W₃MoO₁₂ in Pmm2, under biaxial strain of +1.5% in the (100) plane
functional: PBEsol
remark: doubtful
hole mass (harmonic mean over directions): 1.621 m_e

MgHgI₄ in P4̄m2
functional: LDA+SOC
hole mass (harmonic mean over directions): 0.535 m_e

shcherbinaite (vanadium pentoxide)
functional: PBEsol
hole mass (harmonic mean over directions): 2.502 m_e

tantalum pentoxide in Pmm2, under biaxial strain of -2% in the (001) plane
functional: r²SCAN
hole mass (harmonic mean over directions): 1.884 m_e
energy relative to the unstrained cell: 12.72 meV/atom
mean in-plane stress, positive in tension: -7.932 GPa

Ga₂GeSiO₇ in Cm
functional: PBE+D3(BJ)
remark: doubtful
hole mass (harmonic mean over directions): 2.100 m_e

Ga₂Al₂PAs₃ in P4̄m2
functional: r2SCAN+D3(BJ)-ATM
hole mass (harmonic mean over directions): 0.236 m_e

KLaTi₂O₆ in P4/mmm, under biaxial strain of +1.5% in the (100) plane
functional: PBE
remark: doubtful
hole mass (harmonic mean over directions): 1.132 m_e

HgZnPI in Pmm2, under biaxial strain of -1% in the (001) plane
functional: mBJ
remark: doubtful
hole mass (harmonic mean over directions): 0.483 m_e

germanium tetrafluoride, atomically thin sheet
functional: PBE
remark: doubtful
hole mass (harmonic mean over directions): 6.223 m_e

Sc₅Al₃N₈ in Pm
functional: TPSS
hole mass (harmonic mean over directions): 0.436 m_e

GeSi3 in Cm, +0.75% uniaxial strain along [100]
functional: LDA
hole mass (harmonic mean over directions): 0.173 m_e

SrZnF₄ in Cmc2₁, cell parameters taken from BaZnF₄
functional: AM05
hole mass (harmonic mean over directions): 2.901 m_e

PbCdTe₂ in P3m1
functional: PBE
remark: doubtful
hole mass (harmonic mean over directions): 0.432 m_e

GeSi₂N₄ in Pm, ε_[100] = +3%, uniaxial
functional: GFN1-xTB (tight binding)
hole mass (harmonic mean over directions): 1.968 m_e
energy relative to the unstrained cell: 5.307 meV/atom
uniaxial stress, positive in tension: 4.990 GPa

In₃GaP₄ in Amm2
functional: PBEsol
hole mass (harmonic mean over directions): 0.141 m_e

zirconium germanate in P4̄m2
functional: PW91
remark: doubtful
hole mass (harmonic mean over directions): 1.609 m_e